| formula | symmetry | case | method | result |
|---|---|---|---|---|
| Rb2ZnCrF6 | P4/mmm, #123 | - | r²SCAN+U | calculated E_g^dir 1.77 eV |
| CuNiMn3O8 | R3m, #160 | element: Li | derived from the filling of voids (a learned potential's choice of filling) | Li insertion capacity 64 mAh/g |